r2SCAN gives NiSi₂P₃ in No. 44 (+2% uniaxial strain along [100]) an average DOS within approximately ±0.2 eV of the Fermi level of 0.253 states/eV per atom, an E_strained − E_unstrained of 3.315 meV per atom and a tension-positive uniaxial stress of 2.870 GPa.
When BaTiO3 (P4mm) is measured, the Young's modulus is 110 GPa (ceramic, poled). When BaTiO3 (tetragonal, P4mm) is measured, the shear modulus is 67 GPa (polycrystal, 293 K, isotropic average from single-crystal data). PET-OMAD-S (machine-learned potential) predicts that rhombohedral barium titanate has a Voigt–Reuss–Hill shear modulus of 53.71 GPa, a Hill-averaged Young's modulus of 139.3 GPa, an elastic stiffness constant C11 of 252.7 GPa, an elastic stiffness constant C12 of 72.85 GPa, an elastic stiffness constant C13 of 36.87 GPa and an elastic stiffness constant C33 of 235.6 GPa.
PBEsol predicts that Cd₃SeTe₂ in No. 119 has a lowest ω_opt(Γ) (< 0 if imaginary) of 31.37 cm^-1, an average lattice thermal conductivity at room temperature of 4.277 W m-1 K-1, an in-plane (⊥ c) lattice thermal conductivity at room temperature of 4.636 W m-1 K-1 and a mean κ_lat of the monoisotopic crystal at room temperature of 4.339 W m-1 K-1.
optB86b-vdW predicts that La₄Al₃PtGe₄ (lanthanum aluminum platinum germanide) in No. 5 has an average DOS within approximately ±0.4 eV of the Fermi level of 0.476 states/eV per atom.